Within DFT-LDA, tetragonal ordered ScSe0.8S0.2 (space group I4/m) (remark: doubtful: the average over energy may be far from the value at the Fermi level itself, and can even change the other way) is found to have a DOS near EF (about ±0.4 eV) of 0.530 states/eV per atom.
orthorhombic Si2CGe (space group Pmc21) was studied in GAM, where its DOS near EF (about ±0.4 eV) equals 0.067 states/eV per atom.
Within r²SCAN+D3(BJ), monoclinic W3NbS4Te4 (space group Pm) is found to have a DOS near EF (about ±0.4 eV) of 0.371 states/eV per atom.
Within MS1, hexagonal Al3Ga2PtSc3 (space group P-62m) is found to have a DOS near EF (about ±0.4 eV) of 0.266 states/eV per atom.